Computed values

Rh at the Σ7 (321)[1̄11] symmetric tilt grain boundary in bcc Mo, substituting on the most open Mo site, one solute atom per 0.93 nm² by r²SCAN (remark: this method missed its lab check) -> segregation energy from a substitutional site in bulk Mo (negative if bound) -0.46 eV
Zn at the coincidence boundary between Mo (110) and TiN (001), substituting for Mo 3.2 Å from the interface plane, one solute atom per 0.84 nm², matched at 12:10 surface cells, rotated by 26.2°, TiN strained by -1.9% and -4.1% by r²SCAN (remark: not checked against measurements; an idealized interface, with no sites tried inside the TiN) -> segregation energy from a substitutional site in bulk Mo (negative if bound) -0.11 eV